1. In2AuPd2Ag (P3m1, trigonal): LDA (remark: doubtful: it includes the strain energy of another functional's geometry) E_f -0.31 eV/atom